Simulation summary

compound & space group & system & theory & result \\
\hline
NiSi (nickel silicide) & Pmmn, orthorhombic & +2.4% shear strain between [100] and [001] & hybrid DFT (HSE06) & DOS within ~0.2 eV of E$_F$ 0.187 states/eV per atom; mean Fermi velocity ⟨v$_F$⟩ 8.366 10⁵ m/s \\
Mg2ZnCdO4 & C2/m & - & MACE-MPA-0 (machine-learned potential) & lowest optical phonon frequency at Γ (imaginary shown as negative) 110.4 cm^-1 \\
Co-Ir-Ni-Ga compound Co$_2$IrNi$_3$Ga$_2$ & P$\bar{4}$m2, tetragonal & +0.75% biaxial strain in the (001) plane & DFT (r2SCAN) & DOS within ~0.2 eV of E$_F$ 0.584 states/eV per atom; spin polarization near E$_F$ -48.81 %; maximum spin magnetic moment on a single atom 1.791 μ_B; total energy per atom referenced to zero strain 0.693 meV per atom; mean biaxial stress (tension positive) 1.246 GPa \\
KLa$_2$MnO$_5$ (potassium lanthanum manganese oxide) & Immm, orthorhombic & spins up-up-down & DFT-PBEsol & DOS within ~0.4 eV of E$_F$ 0.231 states/eV per atom; spin polarization near E$_F$ 14.05 %; maximum spin magnetic moment on a single atom 3.168 μ_B; energy relative to the ferromagnetically initialized state 67.39 meV per Mn atom \\
LaIn$_2$BiTe$_4$ (lanthanum indium bismuth telluride) & P2/m, monoclinic & - & DFT-PBEsol & E$_f$ -0.58 eV/atom \\
Heusler AlFe$_2$V & - & -0.5% biaxial strain in the (001) plane & DFT (r2SCAN) & cell volume per atom 11.2 Å^3/atom \\
Pd-Al compound Pd$_3$Al$_5$ & Pmmm, orthorhombic & on the lattice of Ag3Al5 & DFT (r2SCAN) & mean nearest-neighbor separation 2.752 Å; average of the 12 shortest interatomic distances from the Pd site 2.877 Å \\
Si5C2Sn3 & Cm & - & SevenNet-0 (machine-learned potential) & E$_f$ 0.31 eV/atom \\